Simulation summary

DFT-PBEsol gives magnesium silicon arsenide (space group P3m1) a heat of formation of -0.11 eV/atom.